Calculated properties

Crystal; Symmetry; Case; Theory; Remark; Result
hydroxylated α-Al2O3(0001), with 5.1 terminal OH and 5.1 bridging OH per nm²; -; reaction O-H* + MgCp2 → O-Mg(C5H5)* + CpH (first ligand exchange), 1.37 nm² cell; HSE06-D3(BJ)//r2SCAN+rVV10; "not checked against measurements; other bonds change too"; "ΔE from infinitely separated reactants to infinitely separated products -1.14 eV; energy of the adsorbed products relative to the separated reactants, prior to desorption -1.94 eV; E_des of the gas-phase product 0.80 eV"
Pt(111) clean surface; -; "reaction Co(C5H5)(CO)* → Co(C5H5)* + CO* (further dissociation; following CoCp(CO)2 → Co(C5H5)(CO)* + CO*; the grafted Co is bonded to three Pt of the surface), 1.07 nm² surface cell"; r2SCAN+rVV10; "not checked against measurements; its electronic state is in doubt"; "forward barrier from the beginning of the reaction path 0.27 eV; reverse activation barrier E_a(rev) 0.59 eV"
a-In-Zn-O (cation ratio In:Zn = 1:5); -; "Zn atom (bonded to 4 O; 2.57 Å from the defect) at interstitial H (charge +1; as a hydroxyl; nearest metals Zn at 2.3 Å, Zn at 2.3 Å, Zn at 2.6 Å, Zn at 2.6 Å and Zn at 2.7 Å)"; LAK on r2SCAN geometries; "such values missed their lab check; a learned potential made the glass; the sign means little, as η is near 1"; C_Q(⁶⁷Zn) 23.0 MHz
β-Si₃N₄ (0001) facet functionalized with NH₂ at 6.0/nm² and NH at 6.0/nm²; -; "N atom (in a molecule with no bond to the surface; bonded to 2 C and Hf; one of 4 alike) of intact adsorbed Hf(NEt2)4, adsorbed at a surface density of 0.67 × 10¹⁴ per cm²"; PBEsol ΔSCF on r2SCAN+rVV10 geometries; its lab check passed, but had no case like this; "BE(N 1s) relative to E_vac of the surface prior to adsorption (single-line experimental calibration) 402.02 eV; ΔE_B(N 1s) relative to the substrate line 1.47 eV"
clean Ir(111) surface; -; band of the skeletal bend at Ti bonded to three Ir and three N (one mode per cell) at the reacting site after the step Ti(NMe2)4 → Ti(NMe2)3* + NMe2*, cell area 1.0 nm²; r2SCAN+rVV10; the product may have lower forms; band composition (share of the assigned motion) 23 %
bare AlN(101̄0) surface; -; "surface N atom (bonded to 4 Al, and to W of the adsorbate; 0.8 Å below the adsorbate-free surface's top heavy atom) beside reacted W(NtBu)2(NMe2)2 (split into C10H24N3W (on Al and N) and C2H6N (on Al)), adsorbed at a surface density of 0.59 × 10¹⁴ per cm²"; r2SCAN ΔSCF on r2SCAN+rVV10 geometries; "its lab check passed, but had no case like this; other products may be lower"; "BE(N 1s) relative to E_vac of the surface prior to adsorption (single-line experimental calibration) 401.45 eV; ΔE_B(N 1s) relative to the substrate line 0.35 eV; initial-state contribution to the N 1s core-level shift relative to the substrate peak 0.50 eV; N 1s final-state shift vs. the substrate line -0.15 eV"
wurtzite GaN; P6₃mc; cadmium-for-gallium substitution paired with a scandium-for-gallium substitution, charge 0, spin 1/2, about Cs symmetry, nucleus: Ga with 4 N at 1.93 to 1.95 Å, 1.95 Å from the atom with the most spin; r2SCAN on HSE06 geometries; -; "nuclear quadrupole coupling constant (NQCC) of gallium-69 12.6 MHz; atomic spin population (Voronoi partitioning) -0.005 electrons"
diamond cubic Si; -; carbon on a lattice site paired with an interstitial fluorine atom, total spin moment of 1 μB in the 0 charge state and 0 μB in the -1 charge state, with a metastable structure in the -1 charge state; HISS + one-dimensional multiphonon theory with HSE06 coupling; "one charge is never the lowest (negative U); one charge would lose its carrier to a band; such values missed their lab check badly, and real capture can be far faster"; direct non-radiative multiphonon capture cross-section for electrons at 300 K, defect initially in charge state 0 3.1e-17 cm²
bare NiSi(010), in the setting Pnma, whose b is the shortest axis; -; "surface Ni atom (bonded to 4 Si, and to C of the adsorbate; 0.1 Å above the adsorbate-free surface's top heavy atom) beside intact adsorbed CpH, coverage 0.89 per nm²"; RPBE ΔSCF on r2SCAN+rVV10 geometries; "its lab check passed, but had no case like this; the thin slab distorts; the surface is metastable, as it has a lower form"; ΔE_B(Ni 2p3/2) relative to the substrate line -0.80 eV
amorphous 10:1:1 indium-gallium-zinc oxide; -; O atom (neighbours In at 2.02 Å (which has 5 O), In at 2.08 Å (5 O), In at 2.12 Å (6 O)), quenched sample no. 7, free of defects; HSE06 ΔSCF on r2SCAN geometries; "not checked against measurements; a learned potential made the glass"; ΔE_B(O 1s) with respect to the pristine-film O average -0.63 eV
interfacial Ir at coincident Mo(001)/TiN(001); -; one impurity atom per 0.79 nm², near-coincidence match of 8:9 surface cells, in-plane rotation 45°, misfit accommodated by straining TiN -0.7% and -0.7%; RPBE; "not checked against measurements; an idealized interface, with no sites tried inside the TiN"; minimum segregation energy over all sites, relative to a substitutional site in bulk Mo (negative if bound) -2.33 eV
the reaction Ru(Me-amd)2(CO)2(g) + 3/2 SiH4(g) → Ru(s) + 3/2 SiH3N(C(CH3)(NCH3))(CH3)(g) + 1/2 C2H6(g) + CH2NH(g) + 2 CO(g); -; Me-amd: N,N'-dimethylacetamidinate; rev-vdW-DF2; this method missed its lab check, putting depositions too far uphill; "reaction energy from total electronic energies 1.52 eV; reaction free energy ΔG(T = 200 °C, p_i = 1 bar for each gas) -0.42 eV; reaction free energy ΔG(T = 300 °C, p_i = 1 bar for each gas) -0.81 eV; reaction free energy ΔG(T = 400 °C, p_i = 1 bar for each gas) -1.20 eV"
O vacancy near the SiO₂ interface on the polar faces of 4H-SiC (model 3); -; a-SiO₂/4H-SiC(0001̄) C-face, interface 2, 2.3 Å into the a-SiO₂, site bonded to 2 Si; TASK; "one site in one model; one charge is only metastable; the same calculation in HSE06 missed its lab check"; "(+2/+1) charge transition level above the VBM of 4H-SiC -0.19 eV; (+2/0) charge transition level above the VBM of 4H-SiC -0.69 eV; (+1/0) charge transition level above the VBM of 4H-SiC -1.20 eV"
the reaction Al(CH3)3I* → Al(CH3)3* + I* on Al/Cu-terminated θ-CuAl2(101); -; -; rev-vdW-DF2; this method puts whole depositions too far uphill; reaction energy for separately adsorbed reactants and products -0.38 eV
N diffusion along the coincidence interface of Ru(0001) with β-Si3N4(0001); -; coincidence-site match of 25:3 surface cells, θ = 30°, Si₃N₄ strain 2.6%, 2.6%; r²SCAN; "this method missed its lab check; an idealized interface"; "barrier to interstitial diffusion of N along [21̄1̄0] 2.57 eV; barrier to interstitial diffusion of N along [011̄0] 2.57 eV"
a-In-Zn-O (cation ratio In:Zn = 2:1); -; "O atom (neighbours In at 2.06 Å (which has 6 O), In at 2.09 Å (6 O), In at 2.12 Å (6 O); 3.69 Å from the defect) at an O vacancy holding one H (charge -1; as H on metal; the missing O was bonded to 2 In and 2 Zn; nearest metals Zn at 2.1 Å, Zn at 2.2 Å, In at 2.5 Å, In at 2.5 Å and In at 3.2 Å)"; LAK ΔSCF on r2SCAN geometries; "not checked against measurements; a learned potential made the glass; the structure isn't a minimum in HSE06; it may ionize in a larger cell; metals trap two of the electrons, and in HSE06 such forms are almost never as stable as charge +1; includes a lasting rearrangement of the glass; without the cell's charged background, about 0.2 eV higher per unit of positive charge"; ΔE_B(O 1s) with respect to the pristine-film O average -0.29 eV
low quartz (SiO₂); -; magnesium-for-silicon substitution paired with an interstitial lithium atom, charge 0, spin 1/2, about C1 symmetry, nucleus: Mg with 4 O at 1.83 to 1.99 Å and 1 Li at 2.60 Å, part of the defect, 1.99 Å from the atom with the most spin; DD-PBE0 on HSE06 geometries; the isotropic part lacks core polarization; "²⁵Mg isotropic hyperfine coupling constant 2.67 MHz; b(²⁵Mg) = (A∥ − a)/2 -0.28 MHz"
near-interface trivalent germanium (two Ge back bonds, one O back bond), GeO₂ on Ge(001); -; 0.9 Å into the Ge from interface 1, total charge 0, reaction: Ge• + H2 → Ge-H + H; r²SCAN; "one path at one site in one model; not checked against measurements"; energy of the separated products relative to the separated reactants 1.70 eV
adsorbed 2-propanol on a bare Cu(100) surface; -; molecularly adsorbed at 0.99 per nm²; r2SCAN+rVV10; -; "adsorbate net charge from Bader analysis 0.00 e; ΔΦ -1.06 eV"
reactant complex for gas-phase oxidative addition of CH₃OH to Co(CO)₃ to give CoH(CH₃O)(CO)₃; -; multiplicity = 2; r2SCAN-D4//ωB97X-D3(BJ); not checked against measurements; relative enthalpy at 298 K (vs. separated reactants) -58.7 kJ/mol
a-In-Zn-O (cation ratio In:Zn = 1:3); -; "O atom (bonded to 1 In and 3 Zn; 3.63 Å from the defect) at an O vacancy (charge 0; the missing O was bonded to 2 In and 1 Zn; nearest metals Zn at 1.2 Å, In at 1.9 Å, In at 2.1 Å, Zn at 3.2 Å and Zn at 3.4 Å)"; r²SCAN; "not checked against measurements; a learned potential made the glass; with the core hole its sign may differ"; "initial-state contribution to the O 1s binding energy shift from the average over O atoms in the defect-free film 0.20 eV; O 1s binding energy shift in the initial-state approximation, relative to the same atom without the defect -0.05 eV"
zinc-blende Si₀.₅Ge₀.₅; -; gallium-for-silicon substitution paired with an interstitial hydrogen atom, an ordered alloy, charge -1, spin 1/2, about Cs symmetry, nucleus: Ga with 4 Ge at 2.40 to 2.41 Å, part of the defect, 4.36 Å from the atom with the most spin; r2SCAN on HSE06 geometries; "this charge is never the stable one; probably depends on the cell's size; the isotropic part lacks core polarization; in a test radical the isotropic part was over 25% off the all-electron value"; "isotropic hf interaction constant a of ⁶⁹Ga -3.34 MHz; axial hyperfine coupling constant b of ⁶⁹Ga (with A∥ = a + 2b) -0.70 MHz"
SiH₃N(CH₃)₂(ads) → SiH₂N(CH₃)₂(ads) + H(ads) on acac-precovered (2.6 nm⁻²) Co/Si-terminated CoSi(100); -; 1.56 nm² cell, acac: acetylacetonate; harmonic transition-state theory on r2SCAN+rVV10//rev-vdW-DF2; "the same calculation in rev-vdW-DF2 missed its lab check on clean surfaces' barriers; it may split as it lands; the energy of spin polarization is rev-vdW-DF2's; the slab's lower magnetic state isn't used; may be too fast, as any rise to the separated fragments isn't counted"; "200 °C forward rate constant, log10(k/s⁻¹) 10.9; 300 °C forward rate constant, log10(k/s⁻¹) 10.7; 400 °C forward rate constant, log10(k/s⁻¹) 10.5"
non-crystalline Ga₂O₃; -; "O atom (bonded to 3 Ga; 3.56 Å from the defect) at interstitial H (charge -1; as a hydroxyl; nearest metals Ga at 2.5 Å, Ga at 2.5 Å, Ga at 2.8 Å, Ga at 2.9 Å and Ga at 3.1 Å)"; HSE06 on r2SCAN geometries; "such values missed their lab check; a learned potential made the glass; metals trap two of the electrons"; C_Q(¹⁷O) 6.21 MHz
bixbyite In2O3; Ia-3; Hf on In's site next to interstitial F, charge +1, spin 1/2, on the In site with 6 O at a mean 2.19 Å, about C1 symmetry, nucleus: F with 1 Hf at 2.07 Å, 1 In at 2.17 Å and 1 O at 2.23 Å, part of the defect, 2.23 Å from the atom with the most spin; PBEsol on HSE06 geometries; "a lower, rearranged state exists; in a test radical the isotropic part was over 25% off the all-electron value"; "isotropic part of the fluorine-19 hyperfine coupling 73.3 MHz; ¹⁹F dipolar hyperfine coupling T (A∥ = A_iso + 2T) 170 MHz"
gaseous InMe2(CH2Ph); -; name: (benzyl)dimethylindium; G0W0@ωB97X-D3(BJ)//ωB97X-D3(BJ); not checked against measurements; "electron binding energy of occupied level 14, numbered downward from the highest with degenerate levels taken together 19.5 eV; electron binding energy of occupied level 15, numbered downward from the highest with degenerate levels taken together 21.3 eV; electron binding energy of occupied level 16, numbered downward from the highest with degenerate levels taken together 23.3 eV; electron binding energy of occupied level 17, numbered downward from the highest with degenerate levels taken together 23.7 eV; electron binding energy of occupied level 18, numbered downward from the highest with degenerate levels taken together 24.1 eV; electron binding energy of occupied level 19, numbered downward from the highest with degenerate levels taken together 26.2 eV"
Ti diffusion along the coincidence interface of Rh(111) with Ta-terminated WC-type TaN(0001); -; matched at 16:13 surface cells, rotated by 13.9°, TaN strained by 1.5% and 1.5%; RPBE; "the same calculation in r2SCAN missed its lab check; an idealized interface"; "migration barrier of the Ti_Rh–V_Rh complex in the [1̄01] direction 1.62 eV; migration barrier of the Ti_Rh–V_Rh complex in the [12̄1] direction 1.62 eV"
a-Ga-Zn-O (cation ratio Ga:Zn = 1:2); -; O atom (neighbours Zn at 1.86 Å (which has 3 O), Zn at 1.95 Å (4 O), Zn at 1.96 Å (4 O), Zn at 2.08 Å (4 O)), quenched sample no. 6, free of defects, convolved with a 1 eV broadening function, energies calibrated on the observed peak of ZnO; r2SCAN with a full core hole; "such values missed their lab check; a learned potential made the glass"; "photon energy at which the O K-edge absorption cross section first reaches 0.25 Mb 532.18 eV; centroid energy of the O K-edge absorption spectrum between 528 and 548 eV 538.69 eV; O K-edge NEXAFS peak position (1st of 2) 535.4 eV; O K-edge XAS peak position (peak 2 of 2) 544.8 eV"
centrosymmetric orthorhombic (Pbcn) HfO₂ with Sc dopants on 9.38% and V dopants on 9.38% of the metal sites; -; stress-free, Hf₂₆Sc₃V₃O₆₄ SQS supercell, one configuration; HSE06 on r2SCAN+rVV10 geometries; not checked against measurements; "highest occupied state relative to that of the ferroelectric Pca2_1 phase (anion alignment) -0.27 eV; conduction-band offset relative to the polar Pca21 phase (anion-aligned) 0.35 eV"
ordered Hf₀.₅Zr₀.₅O₂; Pc; magnesium-for-hafnium substitution paired with a tantalum-for-hafnium substitution, atomically ordered alloy, global-minimum geometry for each charge state q; HSE06; not checked against measurements; "relaxation volume in charge state -2 with the Fermi level at the valence band maximum 0.9 Å³; Ω_rel for q = -2 with E_F at the conduction-band minimum -2.6 Å³"
the gas-phase protolysis Co(Me-amd)2 + N2H4 → Co(Me-amd)(NH2NH) + HMe-amd; -; HMe-amd: N,N'-dimethylacetamidine, Me-amd: N,N'-dimethylacetamidinate; ωB97M-V//ωB97X-D3(BJ); "this method missed its lab check on activation energies; the saddle lies below the separated products"; enthalpy of activation at 298 K relative to the separated reactants on the quartet path -27.3 kJ/mol
hexagonal La₂O₃; P3̄m1; nitrogen-for-oxygen substitution paired with a silicon-for-lanthanum substitution, charge +2, at a 4-fold site of O, C1 symmetry, local vibrational mode: the 2nd highest of 5, shared by the defect's N and Si; r²SCAN; its lab check passed, but had no case like this; "isotopic shift Δν in the harmonic approximation (³⁰Si relative to ²⁸Si at the Si atom of the defect) -5.7 cm^-1; change in harmonic vibrational frequency on ¹⁵N labelling of the ¹⁴N atom of the defect -14.5 cm^-1"